According to r²SCAN+rVV10, KAuCl3 [C2/m] has a net magnetization of 0.0 Bohr magnetons per atom.

At the r²SCAN level, Cs2Co2Sn3O10 [C2/m] shows a net magnetization of 0.0 Bohr magnetons per atom.

At the GGA-PBE level, β-potassium bismuth disulfide shows a net magnetization of 0.0 Bohr magnetons per atom.

At the r²SCAN level, Mg2ZnNi3O6 [Pmmm] shows a net magnetization of 0.0 Bohr magnetons per atom.

According to r²SCAN, ZrV2H5 [I4_1/amd] has a net magnetization of 0.0 Bohr magnetons per atom.

According to r²SCAN, Ti2O3Cl2 [I2_13] has a net magnetization of 0.0 Bohr magnetons per atom.

According to HSE, Na3AgO2 [Ibam] has a net magnetization of 0.0 Bohr magnetons per atom.

According to r²SCAN+U, Cs3NiO2(O2)2 [P-1] has a net magnetization of 0.1 Bohr magnetons per atom.

At the r²SCAN level, BaCaCu [P2_1/m] shows a net magnetization of 0.0 Bohr magnetons per atom.

According to r²SCAN+rVV10, Li2MgSiSe4 [I-42m] has a net magnetization of 0.0 Bohr magnetons per atom.

At the GGA-PBE level, TmScPt6B2 [P4mm] (remark: 4f moments left out) shows a net magnetization of 0.0 Bohr magnetons per atom.

According to GGA-PBE, manganic fluoride [Fd-3m] has a net magnetization of 1.0 Bohr magnetons per atom.